compound; symmetry; system; method; remark; directionally averaged hole effective mass (harmonic mean) [mₑ]
orthorhombic Sr₂PdO₄; Cmmm, orthorhombic; -; r²SCAN+D3(BJ); -; 1.595
tetragonal AgGeSeF; P4/nmm, tetragonal; -; PBEsol; -; 0.344
tetragonal GeSi₄C₄Sn; I4̄, tetragonal; -; r2SCAN; doubtful; 0.685
monoclinic Ga₃AlSb₃As; Cm, monoclinic; -; AM05; doubtful: the gap is so narrow that the bands may be inverted; 0.062
orthorhombic Sr₃SSe₂; Immm, orthorhombic; -; r2SCAN; -; 0.497
rhombohedral CsRbSn₂Br₆; R32, rhombohedral; -; WC; -; 0.101
monoclinic Ba₂Ga₂O₅; C2/m, monoclinic; -; PBEsol; doubtful; 1.273
monoclinic PbSbO₂F; P2₁/m, monoclinic; -; LDA; doubtful; 1.618
trigonal Li₆PN; P3̄m1, trigonal; 2:2 superlattice; PBEsol; -; 0.597
triclinic Al₂Sn₂Si₂O₁₁; P1̄, triclinic; -; SCAN+rVV10; -; 3.252
CsHBrI; Pm; -; PBEsol; doubtful; 0.686
tetragonal B₂NP; P4̄m2, tetragonal; -; r²SCAN+D3(BJ); -; 0.308